First-principles data

ordered GaP0.25As0.75 [P3m1] | PBEsol | lowest zone-center optical phonon frequency (negative if imaginary): 49.23 cm⁻¹ | average κ_L at 300 K: 28.29 W m⁻¹ K⁻¹ | in-plane (⊥ c) lattice thermal conductivity at 300 K: 30.41 W m⁻¹ K⁻¹ | average κ_L at 300 K (isotopically pure): 28.79 W m⁻¹ K⁻¹
SrLi2GeS2Se2 [C2], (001) biaxial strain, ε_∥ = +2%, ε_⊥ = 0 | r²SCAN | lowest zone-center optical phonon frequency (negative if imaginary): 84.09 cm⁻¹ | average ε_∞: 4.812 | n_∞ (orientational average): 2.194
ordered Mg0.25Zn0.75S0.5Te0.5 [C2], ε = +1.6% along [100], all other strain components zero | r²SCAN | lowest zone-center optical phonon frequency (negative if imaginary): 70.13 cm⁻¹
Ga3BP4 [R3m] | MACE-MPA-0 (machine-learned potential) | lowest zone-center optical phonon frequency (negative if imaginary): 65.58 cm⁻¹
nickel boride (NiB2) [P6_3/mmc] | PET-MAD-S 1.6 (machine-learned potential) | lowest zone-center optical phonon frequency (negative if imaginary): 176.5 cm⁻¹
Fr2Rb6Te3Se [Fmm2] | r²SCAN | lowest zone-center optical phonon frequency (negative if imaginary): 30.39 cm⁻¹ | average ε_∞: 3.294 | n_∞ (orientational average): 1.815
P2Te5 [C2/m], on the lattice of As2Te5 | rVV10 | lowest zone-center optical phonon frequency (negative if imaginary): 39.49 cm⁻¹
W3MoRu2 [Cmmm] | HISS | lowest zone-center optical phonon frequency (negative if imaginary): -73.47 cm⁻¹